Simulation summary

With BEEF-vdW on rescaled rev-vdW-DF2 geometries, we obtain for a subsurface N interstitial in NiAl(110) (Al/Ni termination) (least tightly bound of 7 adsorbed N per cell (10.0 per nm²), incorporated at its most favorable site 2.15 to 4.3 Å into the slab, with the others kept on the surface) (remark: the same calculation in rev-vdW-DF2 missed its lab check on pure metals; the layer reconstructs the surface, and other reconstructions may be lower; reference state: metastable, as a structure with a displaced host atom lies over 1 eV lower) an energy relative to adsorbed N of 1.19 eV.
Calculations on an interstitial N atom beneath the TaSi₂(101̄2) surface with Si termination (least tightly bound of 5 adsorbed N per cell (4.9 per nm²), incorporated at its most favorable site 2.15 to 4.3 Å into the slab, with the others kept on the surface) with rev-vdW-DF2 (remark: this method missed its lab check on pure metals) yield an energy relative to adsorbed N of 1.73 eV.
With rev-vdW-DF2, we obtain for subsurface interstitial N under the Si/Ti-terminated Ti5Si3(0001) surface (the most weakly bound atom of an adsorbed layer of 4.2 N atoms/nm² (2 per cell), with the others left on the surface, most stable site 2.15 to 4.3 Å deep) (remark: this method missed its lab check on pure metals; reference state: metastable, as a structure with one of the layer's atoms under the surface lies lower) an energy relative to adsorbed N of -3.32 eV.
Calculations on subsurface interstitial N under the Ru(10-11) surface (the most weakly bound atom of an adsorbed layer of 10.6 N atoms/nm² (7 per cell), with the others left on the surface, most stable site 2.15 to 4.3 Å deep) with r²SCAN+rVV10 on rescaled rev-vdW-DF2 geometries (remark: the same calculation in rev-vdW-DF2 missed its lab check on pure metals; reference state: metastable, as a structure with two adatoms bonded lies lower) yield an energy relative to adsorbed N of 0.92 eV.